Calculated properties

Ge₂Si in No. 1, C replacing Ge (CGe) (site 2 of 8), site fraction 1/16
functional: r²SCAN
calculated E_gap (HOMO-LUMO): 0.000 eV

hexagonal La2O3 in P-3m1, Ge substituting for O (6-fold site), 1 in 18
functional: HSE06
remark: doubtful: the k-mesh, or the interpolation on it, may be too coarse
calculated E_gap (HOMO-LUMO): 0.648 eV

Hf₃Pd₄Bi₂Sb₂ in No. 42, vanadium replacing Hf (site 2 of 2), site fraction 1/9
functional: PBEsol
calculated E_gap (HOMO-LUMO): 0.000 eV

HgZn₃Te₄ in No. 160, Al replacing Zn (AlZn) (site 3 of 3), 16.7% Al-doped
functional: HSE06
calculated E_gap (HOMO-LUMO): 0.000 eV

Ga7P3AsSb3 in Cm
functional: LDA
calculated E_gap (HOMO-LUMO): 0.000 eV

ZrTi₃Se₈, neutral Zr on the Ti site (ZrTi) in a sheet, calculated in a cell of 36 atoms
functional: GFN1-xTB (tight binding)
calculated E_gap (HOMO-LUMO): 0.000 eV

LiAgCl2 in P-4m2, neutral Cl vacancy, 32-atom cell
functional: DD-PBE0
calculated E_gap (HOMO-LUMO): 2.457 eV
total magnetic moment per cell: 1 Bohr magnetons
maximum local spin moment: 0.145 Bohr magnetons

Hg₃SSe₂ in No. 36, Cl replacing Se (ClSe), 25% Cl-doped
functional: r²SCAN
calculated E_gap (HOMO-LUMO): 0.000 eV

SrCuCrS₃ in No. 11, neutral native Cu interstitial (Cuᵢ), calculated in a cell of 24 atoms
functional: HSE06
calculated E_gap (HOMO-LUMO): 0.492 eV
total magnetic moment per cell: 13 Bohr magnetons
maximum local spin moment: 3.542 Bohr magnetons

In2AlAs2Sb in Cm, Se substituting for As (site 2 of 4), 25% Se
functional: r²SCAN
calculated E_gap (HOMO-LUMO): 0.000 eV

Y₅Sc₃Sb₈ in No. 166, neutral Sc on the Y site (ScY) (site 2 of 3), calculated in a cell of 32 atoms
functional: PBEsol
calculated E_gap (HOMO-LUMO): 0.000 eV

La₂SiO₅ (lanthanum oxyorthosilicate) in No. 14, Fe replacing Si (FeSi), site fraction 1/4
functional: HSE06
calculated E_gap (HOMO-LUMO): 2.679 eV
total magnetic moment per cell: 4 Bohr magnetons
maximum local spin moment: 3.055 Bohr magnetons

In3Ga3AlSb7 in Cm, neutral H interstitial, 42-atom cell
functional: PBEsol
calculated E_gap (HOMO-LUMO): 0.000 eV

In₂SnTe in No. 122, Zn replacing In (ZnIn), site fraction 1/16
functional: mBEEF
calculated E_gap (HOMO-LUMO): 0.000 eV

Ba2LaTaO6 in R-3, Cs substituting for Ba, 12.5% Cs
functional: PBE0
calculated E_gap (HOMO-LUMO): 0.000 eV
total magnetic moment per cell: 1 Bohr magnetons
maximum local spin moment: 0.112 Bohr magnetons

Sn₃Ge₃S₂Te₄ in No. 8, Sb replacing Te (SbTe) (next to 5 Ge and 1 Sn), 6.25% Sb-doped
functional: PBEsol
calculated E_gap (HOMO-LUMO): 0.000 eV

W3MoS2Se6 in P-6m2, neutral Mo interstitial, 36-atom cell
functional: rVV10
calculated E_gap (HOMO-LUMO): 0.000 eV

Hg2ZnSTe2 in Cm, As substituting for Te (site 2 of 4), 12.5% As
functional: r2SCAN+D4
calculated E_gap (HOMO-LUMO): 0.000 eV

Hg₅Zn₂Se₂Te₅ in No. 8
functional: HSE06
calculated E_gap (HOMO-LUMO): 0.120 eV

Ba₂LaRuO₆ in No. 2, Rb replacing Ba (RbBa), site fraction 1/6
functional: PBEsol
remark: not the ground state
calculated E_gap (HOMO-LUMO): 0.000 eV

MgPb2Sn2S5 in R3m, P substituting for S (site 3 of 5), 1 in 15
functional: HSE06
calculated E_gap (HOMO-LUMO): 0.000 eV

SnZnSe₂ in No. 59
functional: LAK
calculated E_gap (HOMO-LUMO): 0.087 eV

Ga₂B₄As₃Sb₃ in No. 156, neutral missing Sb atom (VSb) (site 3 of 3), calculated in a cell of 36 atoms
functional: M06
calculated E_gap (HOMO-LUMO): 0.000 eV

Ga₆Al₂P₇Sb in No. 1, Mg replacing Al (MgAl) (next to 2 P and 2 Sb), site fraction 1/4
functional: HSE06
calculated E_gap (HOMO-LUMO): 0.000 eV